Computed values

NbWCo6 in P-6m2, -1.2% biaxial strain in the (0001) plane by MACE-MPA-0 (machine-learned potential) => strain energy 5.336 meV/atom, half-trace of the in-plane stress tensor (compression negative) -6.107 GPa
MgZnCu in Imma, +1.2% uniaxial strain along [100] by SevenNet-l3i5 (machine-learned potential) => strain energy 0.508 meV/atom, σ_uniaxial (tensile > 0) 0.873 GPa
Zn₂PdPt in Pmmm, biaxial ε∥ = -2%, (001) plane by PET-OMAD-S (machine-learned potential) => strain energy 9.409 meV/atom, half-trace of the in-plane stress tensor (compression negative) -5.439 GPa
SnSi₆C₇ in I4̄m2, biaxial ε∥ = +2%, (001) plane by PET-OMat-S (machine-learned potential) => strain energy 10.20 meV/atom, half-trace of the in-plane stress tensor (compression negative) 7.082 GPa
vacancy-ordered double perovskite PbCs₂Cl₆ in Fm3̄m, +0.75% axial strain in the [111] direction by MACE-MPA-0 (machine-learned potential) => strain energy 0.073 meV/atom, σ_uniaxial (tensile > 0) 0.087 GPa
gamma-Si₃N₄, biaxial ε∥ = +0.75%, (001) plane by non-SCC DFTB (tight binding) => strain energy -18.08 meV/atom, half-trace of the in-plane stress tensor (compression negative) -12.06 GPa
YGa₄InN₆ in P3m1, biaxial ε∥ = -0.5%, (0001) plane by PET-OMat-S (machine-learned potential) => strain energy 0.576 meV/atom, half-trace of the in-plane stress tensor (compression negative) -1.381 GPa
NiLaSi in I4₁md, biaxial ε∥ = -1.5%, (001) plane by PET-OMat-S (machine-learned potential) => strain energy 2.606 meV/atom, half-trace of the in-plane stress tensor (compression negative) -1.359 GPa